DFT results

Within r²SCAN, diffusion of interstitial zinc in rock-salt magnesium oxide (path: the lowest for long-range travel, charge 0) (remark: not checked against measurements) is found to have a migration energy Em at ΔV/V0 = -1.5% (hydrostatic) of 0.905 eV, a migration energy Em at ΔV/V0 = +1.5% (hydrostatic) of 0.794 eV, an Em at -2% biaxial (001) in-plane strain, most favourable orientation of 0.792 eV, an Em at +2% biaxial (001) in-plane strain, most favourable orientation of 0.690 eV, an activation energy for migration in the most favorable orientation, uniaxially stressed along [110] to -1% strain of 0.856 eV and an activation energy for migration in the most favorable orientation, uniaxially stressed along [110] to +1% strain of 0.800 eV.
Within r²SCAN, Pd migration by the interstitial mechanism in α-quartz GeO2 [P3121] (path: the lowest for long-range travel along one line, charge +2) (remark: a rival form or path lies close; not checked against measurements) is found to have a migration energy Em at ΔV/V0 = -1.5% (hydrostatic) of 0.927 eV, a migration energy Em at ΔV/V0 = +1.5% (hydrostatic) of 0.864 eV, a migration barrier Em (ε_biaxial = -2%, (001) plane) of 0.925 eV, a migration barrier Em (ε_biaxial = +2%, (001) plane) of 0.885 eV, an activation energy for migration in the most favorable orientation, uniaxially stressed along [100] to -1% strain of 0.932 eV and an activation energy for migration in the most favorable orientation, uniaxially stressed along [100] to +1% strain of 0.904 eV.